gas-phase ion-pair formation e⁻ + SiCl2(SMe) → SiCl2⁺ + SMe⁻ + e⁻ | PBE0-D3(BJ)//ωB97X-D3(BJ) (remark: not checked against measurements) | thermochemical onset at 0 K 9.84 eV
gas-phase dissociative ionization e⁻ + MoO2Cl2(SMe2) → MoO2Cl(SMe2)⁺ + Cl + 2 e⁻ | ωB97M-V//ωB97X-D3(BJ) (remark: not checked against measurements) | thermochemical onset at 0 K 10.61 eV